DFT results

Compound  Symmetry  System  Theory  Energy relative to the P3m1 order with 25% unlike pairs [meV/atom]
trigonal Cd2STe  #156  P3m1 ordered phase, 38% dissimilar pairs  r2SCAN  2.576
trigonal InGaP2  #156  P3m1 ordered phase, 12% dissimilar pairs  GFN1-xTB (tight binding)  32.17